Crystal, Symmetry, Case, Method, Remark, γ_surf [J/m²], observed
(0 1 0)-oriented RbSbBrF3 surface, "P-1, #2", -, r2SCAN+rVV10, -, 0.24, -
SrLa2Te4, I-42d, (100) surface, r²SCAN, may be polar, 0.64, -
(0 1 1)-oriented SnAg3Te3 surface, "P2_1/c, #14", -, r2SCAN+rVV10, perhaps lowered by a distortion, 0.29, -
(1 0 2)-oriented AlGaAg2S4 surface, "I-4, #82", -, r²SCAN, -, 0.57, -
GaAs (gallium arsenide), -, (1 1 0)-oriented surface, r2SCAN+rVV10, -, 0.86, "surface energy 0.86 J/m² (zinc-blende, (110) face)"
(1 1 4)-oriented Au3Pd4Mn surface, "I4/mmm, #139", -, r²SCAN, -, 1.28, -
(21-31)-oriented CaGe3Se4 surface, "R3m, #160", -, r²SCAN, -, 0.29, -
(10-10)-oriented GaNbScC surface, "P-6m2, #187", -, r²SCAN, -, 1.72, -
(1 2 1)-oriented perovskite strontium cerate surface, -, -, GGA-PBEsol, -, 0.87, -
(20-21)-oriented ZnSc2N surface, "P6_3/mmc, #194", -, r²SCAN, -, 1.20, -
(01-12)-oriented In2Zn3S6 surface, "R3, #146", -, r2SCAN+rVV10, -, 0.70, -
(1 0 -1)-oriented Sc3LaS6 surface, "P2_1/m, #11", -, r2SCAN+rVV10, -, 0.91, -
Ba3Ga3TaSi2O14, P321, (11-21) surface, r²SCAN, -, 1.12, -
(3 1 0)-oriented SmRbSe4 surface, "P4/nbm, #125", -, r2SCAN+rVV10, -, 0.61, -
antifluorite K2O, Fm-3m, (110) surface, r2SCAN+rVV10, -, 0.42, -
Ba2OTe, P4/nmm, (110) surface, r2SCAN+rVV10, -, 0.36, -
(1 1 1)-oriented CdPbAg2Te3S surface, "Cm, #8", -, r2SCAN+rVV10, -, 0.38, -
(1 2 1)-oriented Al5P3Se3 surface, "Pmm2, #25", -, r²SCAN, -, 0.90, -
CdIn3AsTe4, P1, (22-1) surface, r²SCAN, -, 0.38, -
ScCu2P2, P-3m1, (10-12) surface, r²SCAN, -, 0.93, -
(10-12)-oriented Ga2Co3Ti surface, "P-3m1, #164", -, r²SCAN, -, 2.25, -
(0001)-oriented AuSi surface, "P6_3/mmc, #194", -, r²SCAN, perhaps lowered by a distortion, 0.39, -
(1 3 1)-oriented Y3Ge7 surface, "Cmmm, #65", -, r²SCAN, -, 0.81, -
Zn2PN3, Cmc21, (100) surface, r2SCAN+rVV10, -, 1.63, -
TiSn2O6, P42/mnm, (100) surface, r²SCAN, -, 1.24, -
CaBi2Ta2O9, Cmc21, (110) surface, r2SCAN+rVV10, -, 1.34, -
(1 0 -1)-oriented MgCu2GeTeSe3 surface, "Cm, #8", -, r²SCAN, may be polar, 0.45, -
(1 0 0)-oriented SnBaI4 surface, "P2/c, #13", -, r²SCAN, -, 0.12, -
(0001)-oriented magnesium metagermanate ilmenite surface, -, -, r²SCAN, -, 1.14, -
CaFeO2, P-421m, (101) surface, r²SCAN, -, 0.94, -
(0 1 0)-oriented AlZn2Sc3 surface, "Cmmm, #65", -, GGA-PBEsol, -, 1.46, -
(1 1 -2)-oriented Ti2Ce5O12 surface, "C2/m, #12", -, r²SCAN, -, 0.80, -